Pd2AgCu3 (I4/mmm) | AM05 | density of states within about 0.4 eV of the Fermi level 0.312 states/eV per atom
Co5Pt2Ni (R3m) | PBEsol | calculated band gap 0.00 eV
C10H16N2Se2 (P-1), at 1 GPa | rVV10 | volume 9.8 Å³/atom
NbV2Ge6 (C222) | optB88-vdW | density of states within about 0.2 eV of the Fermi level 0.561 states/eV per atom
MoNbV2C3 (R3m) | HSE12s | density of states within about 0.2 eV of the Fermi level 0.410 states/eV per atom
C2Cl16Si6 (P-1) | GW (G0W0 from r2SCAN) | calculated band gap 7.58 eV
Cs2NaMnH6 (P-3m1) | AM05 | volume 19.6 Å³/atom
Ti4ZnSiC2 (P-6m2) | MS-PBEl (remark: doubtful: it includes the strain energy of another functional's geometry) | formation energy -0.70 eV/atom
Mn4Co3Al (Immm) | PBEsol | formation energy -0.02 eV/atom
KIn2TiCl6 (R3), -3% uniaxial strain along [1-100], other dimensions held | r2SCAN | density of states within about 0.2 eV of the Fermi level 0.484 states/eV per atom | spin polarisation near the Fermi level 100 % | largest spin moment on one atom 0.912 μB
Ba3Sr3SnPb2Ge3 (C2) | r2SCAN+SOC | formation energy -0.73 eV/atom
CoNi2Si2 (I4/mmm) | PBEsol | net magnetic moment 0.09 μB/atom
Ru3PtNiAl5 (P4mm) | r2SCAN+rVV10 | formation energy -0.82 eV/atom
TaO2 (Fmm2) | r2SCAN+D3(BJ) | density of states within about 0.2 eV of the Fermi level 0.534 states/eV per atom | mean Fermi velocity 2.459 10⁵ m/s
BaCa2NP (P4/mmm) | TASK | hole mass (harmonic mean over directions) 0.363 m_e
MnGe2O5 (P-1) | r2SCAN (remark: not the ground state) | density 5.436 g/cm³ | mean distance to the nearest neighbour 1.823 Å | lattice constant a 5.197 Å | lattice constant b 5.532 Å | lattice constant c 6.840 Å | mean distance from the Mn site to its 7 nearest neighbours 2.318 Å